Simulation summary

When the reaction Ru(Me-amd)2(CO)2* → Ru(Me-amd)(CO)2* + Me-amd* on Ru(10-15) precovered with 11.8 H per nm² (1.69 nm² cell, Me-amd: N,N'-dimethylacetamidinate) is calculated with r2SCAN+rVV10//rev-vdW-DF2 (remark: the same calculation in rev-vdW-DF2 missed its lab check on clean surfaces' barriers; an adsorbed state may be short-lived; the barrier may be far too high, as the path may not begin at the reactant's lowest pose; the saddle has no imaginary mode on a rigid slab), the activation barrier from the adsorbed reactant is 0.63 eV. We ran RPBE//rev-vdW-DF2 on HCOOH* → COOH* + H* on Ir(211) at an hfac precoverage of 1.6 nm⁻² (1.82 nm² cell, hfac: hexafluoroacetylacetonate) (remark: the barrier may be too high, as the path starts above the reactants' lowest state; the path may rise further; only an estimate, as no saddle converged) and found that its activation barrier from the adsorbed reactant is 0.68 eV and its reverse activation barrier from the separately adsorbed products is 1.48 eV.